First-principles data

formula, space group, case, theory, remark, result
Mg2TeS5, C2/c, -, r²SCAN, -, DOS within ~0.4 eV of E_F 0.149 states/eV per atom
triclinic Mg19Sn2In3, P1, intermediate pair, TM, doubtful: it includes the strain energy of another functional's geometry, pairwise interaction energy ΔE_int (positive = repulsive) -0.016 eV
fcc Ir, Fm-3m, "(311)-oriented surface, t_film = 3.5 Å", r²SCAN, -, DOS within ~0.2 eV of E_F 1.496 states/eV per atom
rhombohedral Ta2CrFe3, R-3m, "neutral missing chromium atom (VCr), vs. pure elements, 24 atoms/cell", GGA-PBEsol, -, energy of formation 2.31 eV
rhombohedral Ni3Cu, R-3m, "(11-20)-oriented surface, t_film = 6.2 Å", GGA-PBEsol, -, surface formation energy 2.54 J m⁻²
trigonal Zr8Ge2C3N3, P-3m1, -, GGA-PBEsol, -, DOS within ~0.4 eV of E_F 0.295 states/eV per atom
NbMo3S4Se4, -, "iron dopant on a molybdenum site (FeMo) (next to 2 S and 4 Se) in a sheet, 11.1% Fe substitution", r²SCAN, -, "out-of-plane distance between the outermost atoms 3.363 Å; doped-site bond distance d_avg, averaged over the 6 nearest neighbours 2.372 Å; ΔA_atom/A_atom -1.362 %"
tetragonal SbVO4, I41md, -, PBE0, -, theoretical gap between the highest occupied and lowest unoccupied levels 2.461 eV; maximum atom-resolved spin moment 1.641 Bohr magnetons
γ-TiAl, P4/mmm, -, mTASK, -, DOS within ~0.4 eV of E_F 0.728 states/eV per atom
monoclinic Li2CaBr4, C2/m, "(110)-oriented surface, t_film = 4.0 Å", HSE, -, ionisation energy 7.65 eV
monoclinic Cd3ZnTe3Se, Cm, -, optB88-vdW, -, harmonic average of the effective mass of holes over crystal directions 0.148 m₀
monoclinic Pd3Ag8, C2/m, -, EAM (force field), -, lowest Γ-point phonon frequency excluding acoustic modes (imaginary reported as negative) 54.41 cm^-1